First-principles data

| Crystal | Space group | System | Method | Remark | Work function Φ [eV] |
|---|---|---|---|---|---|
| La-Ni-In compound La2Ni2In | P4/mbm, no. 127 | (100) face, 3.8 Å slab | r2SCAN | doubtful | 2.39 |